Calculated properties

Q: What does DFT (PBEsol) give for CsCl-type cobalt monosilicide?
A: The a is 2.749 angstrom, the theoretical density is 6.953 g cm⁻³ and the mean distance to the closest neighbouring atom is 2.381 angstrom.
In the lab, CoSi (B20, P213) shows a density of 6.5 g/cm³.

Q: What does DFT (PBEsol) give for 2H-copper indium oxide (P6₃/mmc, no. 194) (+0.8% isotropic strain within the (112̄0) plane)?
A: The a is 3.323 angstrom, the cell parameter along the c axis is 11.63 angstrom, the theoretical density is 6.332 g cm⁻³, the mean distance to the closest neighbouring atom is 1.923 angstrom, the minimum distance from In to its nearest neighbors is 2.187 angstrom and the largest In–ligand distance in the first coordination shell is 2.201 angstrom.

Q: What does DFT (PBE) give for Ru₂CoNiSi₈ (R3m, no. 160) (8 GPa)?
A: The a is 3.770 angstrom, the cell parameter along the c axis is 39.41 angstrom, the theoretical density is 5.590 g cm⁻³, the mean distance to the closest neighbouring atom is 2.332 angstrom, the minimum distance from Ru to its nearest neighbors is 2.368 angstrom and the largest Ru–ligand distance in the first coordination shell is 2.473 angstrom.

Q: What does DFT (PBE) give for Pd4GeSi (P-6m2) (at 6 GPa)?
A: The a is 4.225 angstrom, the cell parameter along the c axis is 5.579 angstrom, the theoretical density is 10.13 g cm⁻³, the mean distance to the closest neighbouring atom is 2.544 angstrom, the minimum distance from Si to its nearest neighbors is 2.440 angstrom and the largest Si–ligand distance in the first coordination shell is 2.440 angstrom.

Q: What does DFT (PBEsol) give for ordered Zr₀.₂₅Ti₀.₇₅Si (Pm, no. 6) (+3.6% isotropic strain within the (001) plane)?
A: The a is 5.238 angstrom, the unit cell dimension b is 3.794 angstrom, the cell parameter along the c axis is 6.402 angstrom, the theoretical density is 4.532 g cm⁻³, the mean distance to the closest neighbouring atom is 2.549 angstrom and the minimum distance from Ti to its nearest neighbors is 2.581 angstrom.

Q: What does DFT (PBEsol) give for CaCdS₂O₈ (Amm2, no. 38)?
A: The a is 6.929 angstrom, the unit cell dimension b is 6.901 angstrom, the cell parameter along the c axis is 6.214 angstrom, the theoretical density is 3.851 g cm⁻³ and the mean distance to the closest neighbouring atom is 1.621 angstrom.

Q: What does PBE+D3(BJ) give for VSnSe₄ (P3̄m1, no. 164) (uniaxial [112̄0] strain of +1.5%)?
A: The a is 3.648 angstrom, the cell parameter along the c axis is 11.59 angstrom, the theoretical density is 5.980 g cm⁻³, the mean distance to the closest neighbouring atom is 2.607 angstrom, the minimum distance from Sn to its nearest neighbors is 2.679 angstrom and the largest Sn–ligand distance in the first coordination shell is 2.689 angstrom.

Task: estimate the DFT (PBE) result for ordered Cd₀.₄Zn₀.₆Se₀.₈Te₀.₂ (Imm2, no. 44) (-1.5% isotropic strain within the (001) plane).
Answer: a 4.165 angstrom, unit cell dimension b 4.185 angstrom, cell parameter along the c axis 30.74 angstrom, theoretical density 5.358 g cm⁻³, mean distance to the closest neighbouring atom 2.564 angstrom and minimum distance from Cd to its nearest neighbors 2.662 angstrom